Simulation summary

Compound & Space group & System & Functional & Remark & Result \\
\hline
NaFe(SeO4)2 & C2/m & - & r²SCAN+U & - & NN Se–O separation 1.60 Å; NN Fe–O separation 1.97 Å; NN Na–O separation 2.38 Å \\
MnSbSe4 & C2/m & - & r²SCAN+rVV10 & - & maximum phonon frequency 279 cm⁻¹; phonon band center 146 cm⁻¹; Debye temperature from the mean lattice vibrational frequency 280 K; width of the largest phonon bandgap 0 cm⁻¹; zero-point energy 27.1 meV per atom; mass-specific isochoric heat capacity at 298 K 0.290 J g⁻¹ K⁻¹ \\
Rb3TaO4 & Pnma & - & r²SCAN & - & root mean square displacement (RMSD) of Rb along the crystallographic a axis at 298 K 0.149 Å; RMS atomic displacement (Rb, b axis, 298 K) 0.151 Å; √⟨u_c²⟩ of Rb at 298 K 0.157 Å; root mean square displacement (RMSD) of Ta along the crystallographic a axis at 298 K 0.113 Å; RMS atomic displacement (Ta, b axis, 298 K) 0.115 Å; √⟨u_c²⟩ of Ta at 298 K 0.118 Å \\
KN5 (potassium pentazolate) & Pnma & - & r²SCAN & - & one-dimensional rms displacement of K atoms at 298 K 0.166 Å; one-dimensional rms displacement of N atoms at 298 K 0.188 Å \\
Ce2Ti2O5S2 & I4/mmm & - & r²SCAN & - & local magnetic moment on Ce 0.83 Bohr magnetons; local magnetic moment on Ti 0.04 Bohr magnetons \\
BeAs2 & P2_1/c & for T = 600 K & r²SCAN & - & lattice thermal conductivity along the a axis within a single 100 nm grain 4.9 W m-1 K-1; lattice contribution to the thermal conductivity along b within one grain of size 100 nm 6.5 W m-1 K-1; lattice thermal conductivity κL of an individual 100 nm crystallite along the c axis 11 W m-1 K-1 \\
In3AsSe3 & Pmn2_1 & - & r²SCAN+rVV10 & - & vibrational free energy at 50 K 24 meV per atom; vibrational free energy at 100 K 17 meV per atom; vibrational free energy at 200 K -9 meV per atom; vibrational free energy at 298 K -46 meV per atom; vibrational free energy at 600 K -205 meV per atom; vibrational free energy at 1000 K -474 meV per atom \\
Cu2InGaSe4 & I-4 & hole carriers & r²SCAN + SOC & The undoped crystal's own electrons and holes change the coefficient by 10 μV/K or more up to 10¹⁹ per cm³ at 600 K and up to 10²⁰ at 900 K, and the second set's often at heavier doping and lower temperature too. Those values, of which some even have their sign reversed, hang on the gap, and on giving electrons and holes the same relaxation time. r2SCAN usually makes a gap too narrow. HSE06 gives these bands a gap of 1.03 eV & Seebeck coefficient (1e+18 cm⁻³ doping, 900 K) -112 μV/K; Seebeck coefficient (1e+19 cm⁻³ doping, 900 K) 61 μV/K; Seebeck coefficient (1e+20 cm⁻³ doping, 900 K) 327 μV/K; Seebeck coefficient (1e+21 cm⁻³ doping, 900 K) 164 μV/K \\
Ba2ZrTiN4 & P4mm & for T = 300 K & r²SCAN & - & phonon frequency below which 50% of the heat is carried 57 cm⁻¹; phonon frequency below which 90% of the heat is carried 353 cm⁻¹ \\
Se2S & C2 & - & r²SCAN and r²SCAN+rVV10 & - & maximum Pockels coefficient r_max 14.4 pm/V; (n³r)_max 257 pm/V; maximum electro-optic figure of merit n³r/ε (ε along the field) 34.8 pm/V \\
BiFe2ScO6 & R3 & at 300 K & r²SCAN+U & - & κ_lat (a axis) 4.2 W m-1 K-1; b-axis lattice thermal conductivity 4.2 W m-1 K-1; κ_lat (c axis) 3.9 W m-1 K-1 \\
LaAs3O9 & C222_1 & - & r²SCAN & has imaginary modes & phonon ω_min (imaginary modes negative) -26 cm⁻¹; maximum phonon frequency 1034 cm⁻¹; zone-center wavenumber νLO of the highest longitudinal mode 1027 cm⁻¹ \\